At the the study of a defect in HSE06 (with r2SCAN+rVV10's lattice and size correction) level, the H_i defect in Mg3Te2I2 [P-3m1] shows a defect's donor level by HSE06, below the conduction-band bottom of 1.02 eV, a defect's acceptor level by HSE06, above the valence-band top of 1.49 eV, a defect's deepest level by HSE06, from the nearer band edge of 1.02 eV and a formation energy of interstitial H⁺ at the valence-band top, from H2 gas, by HSE06 of 1.03 eV.

At the HSE06 level, MgZnSi2P4 [I-4] shows a calculated band gap of 1.99 eV.